We ran HSE06 on O-vacancy defect near the interface of an amorphous ZrO2 film on amorphous Al2O3 (layer: amorphous ZrO2, distance from interface 1: 5.4 Å, bonded atoms: 3 Zr) (remark: one site in one model; shallow levels aren't counted; a lower structure may be missing) and found that its stable charge with the Fermi level at the VBM of amorphous ZrO2 is 2 e and its stable charge with the Fermi level at the CBM of amorphous ZrO2 is 0.00 e.